Q: What does PBEsol+D3 give for Si2CO6 (C222, #21)?
A: The electron effective mass is 0.62 m0.

Task: estimate the PBE result for SrYGaO4 (I4mm, #107).
Answer: electron effective mass 0.60 m0

Task: estimate the PBEsol result for InGa3Al4N8 (Cm, #8) (ε = +1.5% along [001], all other strain components zero).
Answer: electron effective mass 0.22 m0

Task: estimate the PBEsol result for MgSc2O4 (Fd-3m, #227).
Answer: electron effective mass 0.86 m0

Q: What does PBE+D3(BJ) give for WMo2S6 (P3m1)?
A: The electron effective mass is 0.60 m0.

Task: estimate the LDA result for protoenstatite (MgSiO3) (biaxial ε∥ = -3%, (010) plane).
Answer: electron effective mass 0.44 m0

Q: What does PBE give for Ba2ZrTiO6 (P4/mmm, #123)?
A: The electron effective mass is 0.64 m0.

Task: estimate the LDA result for InB7N8 (Cmm2) (at 8 GPa).
Answer: electron effective mass 0.73 m0

Task: estimate the PBE+rVV10L result for Ca5ZnO6 (P-6m2, #187).
Answer: electron effective mass 0.46 m0

Task: estimate the r2SCAN result for tetragonal ZrOS (P4/nmm, #129) (biaxial ε∥ = -2.4%, (110) plane).
Answer: electron effective mass 0.41 m0

Q: What does r2SCAN give for CsLiNb2O6 (P4/mmm, #123) (remark: doubtful)?
A: The electron effective mass is 0.42 m0.

Task: estimate the PBE+D3(BJ) result for WSeS (P-6m2, #187) (biaxial ε∥ = -1.2%, (0001) plane).
Answer: electron effective mass 0.52 m0